Calculated properties

When a Si dangling bond (backed by three O) near the interface of SiO2 on Si(110) (4.3 Å into the amorphous SiO2 from interface 2, total charge 0, reaction: Si-H + H2O → Si-OH + H2) is calculated with HISS (remark: one path at one site in one model; may include a change elsewhere in the stack; not checked against measurements), the reverse energy barrier is 2.30 eV.

We ran rev-vdW-DF2//r2SCAN+rVV10 on the etch step (*Si)2SiCl2 → the surface without it + SiCl2(g) (SiCl2 leaving; once the site has reacted with 1 HCl) on Si(111) with every top Si atom bearing a single Cl (1.15 nm² supercell) (remark: r2SCAN+rVV10 missed its lab check on barriers; includes the strain of a crowded layer) and found that its reverse barrier from the adsorbed products is 0.36 eV.

We ran r2SCAN+rVV10 on a threefold-coordinated Ga atom with one dangling bond and three N neighbours, near the interface between Al2O3 and Al0.25Ga0.75N(0001) (0.9 Å into the Al0.25Ga0.75N from interface 1, the Ga face, (0001), of Al0.25Ga0.75N against Al2O3, total charge 0, reaction: among the atoms of Ga-F + H2O, a step that breaks Ga-F, O-Al, Al-F and O-H and forms O-H, Al-O and Al-F) (remark: one path at one site in one model; a more direct path may be much lower; not checked against measurements) and found that its reverse energy barrier is 1.02 eV.

When the etch step *GaCl2 + Cl2(g) → *GaCl2-Cl + Cl (on 1 P), where Cl is shared with Ga (Cl2 splitting its Cl-Cl bond; once the site has reacted with 2 Cl2) on bare GaP(110) (1.25 nm² cell) is calculated with rev-vdW-DF2//r2SCAN+rVV10 (remark: not checked against measurements; a barrierless path may exist; a higher saddle may lie on the way; a lower path may exist; the molecule first splits at other atoms; the saddle covers only a later part of the step; the saddle covers only part of the step), the reverse activation barrier is 0.03 eV.

When three-coordinated Si defect (2 × Si, 1 × O neighbors) near the interface of Si(001) with Al2O3 (0.6 Å into the Si from interface 1, the upper (001) face of Si against Al2O3, total charge 0, reaction: Si• + H2S → Si-SH + H) is calculated with r2SCAN meta-GGA (remark: one path at one site in one model; the bonds that change differ from those named; the released atom ends up bonded, not free; only one step of a longer route, starting from an intermediate; not checked against measurements), the reverse energy barrier is 0.24 eV.

We ran HSE06-D3(BJ)//r2SCAN+rVV10 on the reaction NH2* + H2S → SH* + NH3 (surface group's replacement) on amorphous Si3N4 with 4.3 NH2 and 4.3 NH per nm² (1.16 nm² cell) (remark: not checked against measurements; a higher saddle may lie on the way; its edge-sharing tetrahedra may be unusually reactive; one patch of a glass that a learned potential made; the by-product is still bonded) and found that its reverse barrier from the adsorbed products is 0.17 eV.

When a regular Si-O bond near the interface of HfO2/nitrided SiO2 on Si(001) (1.4 Å into the amorphous SiO2 from interface 2, the first interface of SiO2 with HfO2, total charge 0, reaction: Si-O + H2O → Si-OH + H-O) is calculated with r2SCAN meta-GGA (remark: one path at one site in one model; not checked against measurements), the reverse energy barrier is 0.41 eV.

We ran HSE06 hybrid DFT on a threefold-coordinated In atom (two P neighbors, one O neighbor, one dangling bond) near the Al2O3/In-terminated InP(001) interface (0.4 Å into the InP from interface 2, the lower cation-terminated (001) face of InP against Al2O3, total charge 0, reaction: In• + NH3 → In-NH2 + H) (remark: one path at one site in one model; the released atom ends up bonded, not free; not checked against measurements) and found that its reverse energy barrier is 0.83 eV.

We ran HSE06-D3(BJ)//r2SCAN+rVV10 with a ωB97M-V cluster correction on the etch step (*Ge)GeF3 + HF(g) → *GeH + GeF4(g) (HF breaking the last Ge-Ge back bond; once the site has reacted with 2 F2) on Ge(110), with one F on each top Ge atom (1.36 nm² cell) (remark: r2SCAN+rVV10 missed its lab check on barriers; may include the relief of strain in an etched pit; other bonds change too) and found that its reverse barrier from the adsorbed products is 2.72 eV.

We ran r2SCAN meta-GGA on a regular O atom near the interface of amorphous SiO2 on rutile SnO2(101) (0.3 Å into the rutile SnO2 from interface 1, total charge +1, reaction: O-H → H on another O, sought towards the channel's middle) (remark: one path at one site in one model; not checked against measurements) and found that its reverse energy barrier is 1.18 eV.

We ran RPBE//r2SCAN+rVV10 on the ligand transfer Cl* + Hhfac → hfac* + HCl, which hands hfac to a top Hf atom (originally bonded to 4 O and 3 Cl) on chlorinated m-HfO2(-111), Cl areal density 9.2 × 10¹⁴ cm⁻² (1.31 nm² supercell) (remark: r2SCAN+rVV10 missed its lab check on barriers; a far lower form of the product probably exists; a lower path may exist; includes the strain of a crowded layer; the saddle may be that of another motion) and found that its reverse barrier from the adsorbed products is 0.69 eV.

When the ligand transfer F* + SiF3Cl → Cl* + SiF4, which hands Cl to a top Zn atom (originally bonded to 4 F and 1 O) on fluorinated wurtzite ZnO(10-10), with 11.9 F per nm² (1.34 nm² cell) is calculated with rev-vdW-DF2//r2SCAN+rVV10 (remark: r2SCAN+rVV10 missed its lab check on barriers; a higher saddle may lie on the way; other bonds change too; the saddle covers only a later part of the step; the saddle covers only part of the step; the saddle may be that of another motion; the surface is metastable, as it has a lower form), the reverse barrier from an intermediate is 0.95 eV.

We ran HSE06-D3(BJ)//r2SCAN+rVV10 on the etch step *Ta + *OH + HBr(g) → *Ta-Br + H2O(g) (HBr turning OH into H2O) on amorphous Ta2O5 slab terminated with OH at an areal density of 4.7 nm⁻² (one Ta whose initial Ta–O distances are 1.86, 1.90, 1.93, 1.97, 2.16, 2.17 Å, in a 1.27 nm² cell) (remark: not checked against measurements; a barrierless path may exist; a higher saddle may lie on the way; one patch of a glass that a learned potential made; the saddle covers only a later part of the step; the saddle covers only part of the step; the surface is metastable, as it has a lower form) and found that its reverse barrier from the adsorbed products is 0.13 eV.

When a regular Si-N bond near the interface of nitrided SiO2 on the polar faces of 4H-SiC (0.3 Å into the amorphous SiO2 from interface 1, the Si face, (0001), of 4H-SiC against nitrided SiO2, total charge 0, reaction: among the atoms of Si-N + HCl, a step that breaks Si-C and Cl-H and forms Si-Cl, Si-C and N-H) is calculated with HISS (remark: one path at one site in one model; a more direct path may be much lower; more than one step, with one saddle converged; not checked against measurements), the reverse energy barrier is 1.85 eV.

When a Si dangling bond (backed by two Si and one Ge, a centre of the Pb family) near the interface of SiO2 on fully strained Si0.5Ge0.5(001) (a∥ = a_Si) (0.9 Å into the Si0.5Ge0.5 from interface 1, total charge 0, reaction: Si-H + HF → Si-F + H2) is calculated with r2SCAN+rVV10 (remark: one path at one site in one model; the products have a lower arrangement; not checked against measurements), the reverse energy barrier is 1.97 eV and the ΔE_rxn is -0.46 eV.

We ran rev-vdW-DF2//r2SCAN+rVV10 on the etch step *ReO3 + *Cl → ReO3Cl(g) (the Re is an adatom, and takes Cl from the terrace) on Re(0001) with 5.7 Cl per nm² on its terrace (1.05 nm² cell) (remark: not checked against measurements; a higher saddle may lie on the way; its electronic state is in doubt) and found that its reverse barrier from the adsorbed products is 0.53 eV.

We ran RPBE//r2SCAN+rVV10 on the etch step *TiF2 + *O + HF(g) + H2O(g) → *TiF2-F + *O-H + H2O(g), where F is shared with Ti (HF splitting its H-F bond over TiF2 and O, with H2O as the proton's relay) on fluorinated anatase TiO2(101), with 5.2 terminal F and 5.2 bridging F per nm² (1.16 nm² supercell) (remark: not checked against measurements; a higher saddle may lie on the way; the product is barely a minimum; the saddle covers only a later part of the step; the saddle covers only part of the step) and found that its reverse barrier from the adsorbed products is 0.16 eV.

When a regular Si-O bond near the interface of amorphous Al2O3 on amorphous SiO2 (0.4 Å into the amorphous Al2O3 from interface 1, total charge 0, reaction: Si-O + HF → Si-F + H-O) is calculated with HSE06 hybrid DFT (remark: one path at one site in one model; an end point may not be fully relaxed; not checked against measurements), the reverse energy barrier is 0.79 eV.

When the etch step (*O)3SiF + HF(g) + NH3(g) → (*O)2SiF2 + *OH + NH3(g) (HF breaking the Si-O back bond, with NH3 as the proton's relay) on fluorine-covered α-cristobalite SiO2(101) at 4.9 F atoms/nm² (cell area 1.63 nm²) is calculated with RPBE//r2SCAN+rVV10 (remark: r2SCAN+rVV10 missed its lab check on barriers; a higher saddle may lie on the way; the saddle covers only a later part of the step; the saddle covers only part of the step), the reverse barrier from the adsorbed products is 0.67 eV.

We ran RPBE//r2SCAN+rVV10 on the ligand transfer O* + MoF6 → O-MoF5* + F*, which hands F to a top Y atom (originally bonded to 5 O) on bare (111) facet of bixbyite-structured Y2O3 (1.94 nm² supercell) (remark: not checked against measurements; a higher saddle may lie on the way; its electronic state is in doubt; the barrier may be largely the molecule's release from another site) and found that its reverse activation barrier, Ea,rev is 0.84 eV.

When a near-interface Si dangling bond backed by three Si, HfO2 on Si(001) (0.6 Å into the Si from interface 1, the upper (001) face of Si against HfO2, total charge -1, reaction: Si-H + H in a bond of the channel → bare Si + H2) is calculated with r2SCAN meta-GGA (remark: one path at one site in one model; the products have a lower arrangement; the same calculation in HSE06 missed its lab check), the reverse energy barrier is 0.67 eV and the ΔE_rxn is 0.12 eV.

We ran RPBE//r2SCAN+rVV10 on the reaction O-H* + Si(OEt)4 → O-Si(OEt)3* + EtOH (first ligand exchange) on amorphous InGaZnO4 with 6.9 OH per nm² (1.16 nm² cell) (remark: r2SCAN+rVV10 missed its lab check on barriers; one patch of a glass that a learned potential made) and found that its back-reaction barrier (largest minimum-to-saddle climb) is 1.32 eV.

When the etch step *TaO + *Cl → TaOCl(g) (the Ta is an adatom, and takes Cl from the terrace) on Ta(110) with 4.9 Cl per nm² on its terrace (1.23 nm² cell) is calculated with rev-vdW-DF2//r2SCAN+rVV10 (remark: not checked against measurements; a higher saddle may lie on the way; other bonds change too), the reverse barrier from the adsorbed products is 0.39 eV.

We ran HSE06 hybrid DFT on a Ge dangling bond (backed by three Ge) near the interface of HfO2 on Ge(001) (0.7 Å into the Ge from interface 2, the lower (001) face of Ge against HfO2, total charge 0, reaction: Ge-H + HF → Ge-F + H2) (remark: one path at one site in one model; an end point may not be fully relaxed; more than one step, with one saddle converged; HSE06 and r2SCAN have different tops; not checked against measurements) and found that its reverse energy barrier is 0.64 eV.